We ran r²SCAN+D3(BJ) on an ultrathin sheet of HfS9SeSn4 (Cm, no. 8) (1 monolayer) and found that its cleavage energy is 0.29 J m-2.

We ran PBEsol on DyPd2Pb (Fm-3m) and found that its cell volume per atom is 19.5 Å3/atom.

When GeIrZn2 (P6_3/mmc, no. 194) is calculated with HISS, the DOS within ~0.2 eV of E_F is 0.152 states/eV per atom.

When Co4Fe3MnNi8 (Pmm2, no. 25) is calculated with HSE12 (remark: doubtful: the cell isn't fully relaxed), the DOS within ~0.4 eV of E_F is 0.242 states/eV per atom, the spin polarization P close to the Fermi level is -24.89 % and the maximum atom-resolved spin moment is 4.035 μB.

We ran PBEsol+DMFT on Fe-site Au (Au_Fe) in As2Cr3Fe3Ge (P31m, no. 157) (1 out of 9) and found that its largest lasting magnetic moment of any d shell in the paramagnetic regime is 2.931 μB and its largest instantaneous d-electron local moment is 3.319 μB.

When the ordered Cd0.5Hg0.5O (11-20) surface (R-3m, no. 166) (film thickness 5.2 Å) is calculated with HSE06, the average nearest-neighbour interatomic distance is 2.025 Å, the distance between the top and bottom atomic planes of the slab is 3.614 Å and the smallest interatomic separation is 1.965 Å.

We ran PBEsol on a neutral Zn vacancy defect (Vac_Zn) in B2 ScZn (32-atom host supercell, Sc-rich regime) and found that its E_f is 0.93 eV.

We ran PBEsol on a neutral Al vacancy defect (Vac_Al) in AlHf5Sn2 (C2/c, no. 15) (32 atoms/cell) and found that its DOS within ~0.4 eV of E_F is 0.954 states/eV per atom.

When Fe4MnNi (Amm2, no. 38) is calculated with r2SCAN, the DOS within ~0.2 eV of E_F is 0.500 states/eV per atom, the spin polarization P close to the Fermi level is -42.85 % and the maximum atom-resolved spin moment is 3.422 μB.

When Cd-site Ag (Ag_Cd) in CdF6Ni (R-3, no. 148) (1 out of 4) is calculated with r2SCAN, the cell length a is 4.942 Å, the unit-cell parameter c is 13.82 Å, the average nearest-neighbor distance at the 6-coordinate dopant site is 2.156 Å and the volume change per atom is -0.128 %.

When Cd-site Ni (Ni_Cd) in CdAs2 (cadmium diarsenide) (I4_122, no. 98) (1 out of 8) is calculated with MACE-MPA-0 (machine-learned potential), the substitution energy is 0.79 eV.

We ran HSE06 on La2Pd2RhSn3Y (Amm2, no. 38) (remark: doubtful: it includes the strain energy of another functional's geometry) and found that its ΔE_f is -1.11 eV per atom.